Computed values

LaYPdAu [Amm2]; DFT-r2SCAN; reflectance at 450 nm: 44 %; reflectance at 550 nm: 47 %; reflectance at 633 nm: 46 %; reflectance at 650 nm: 47 %
Sn2AsTe [R-3m]; r2SCAN+rVV10; reflectance at 450 nm: 74 %; reflectance at 550 nm: 71 %; reflectance at 633 nm: 76 %; reflectance at 650 nm: 76 %
La₂Ir₄CuSi₃ [P-4m2]; DFT-r2SCAN; reflectance at 450 nm: 49 %; reflectance at 550 nm: 54 %; reflectance at 633 nm: 54 %; reflectance at 650 nm: 55 %
Sc₃NiRh₂ [P4/mmm]; DFT-r2SCAN; reflectance at 450 nm: 31 %; reflectance at 550 nm: 39 %; reflectance at 633 nm: 54 %; reflectance at 650 nm: 56 %
Mg₃FeAl₉Si₅ [P-62m]; DFT-r2SCAN; reflectance at 450 nm: 64 %; reflectance at 550 nm: 60 %; reflectance at 633 nm: 54 %; reflectance at 650 nm: 54 %
NbNi₆Ga [P-6m2]; DFT-r2SCAN; reflectance at 450 nm: 60 %; reflectance at 550 nm: 61 %; reflectance at 633 nm: 63 %; reflectance at 650 nm: 64 %
SrCa₂Rh [Cmcm]; DFT-r2SCAN; reflectance at 450 nm: 51 %; reflectance at 550 nm: 53 %; reflectance at 633 nm: 56 %; reflectance at 650 nm: 56 %
Cu₃Si [Fm-3m]; DFT-r2SCAN; reflectance at 450 nm: 55 %; reflectance at 550 nm: 48 %; reflectance at 633 nm: 39 %; reflectance at 650 nm: 35 %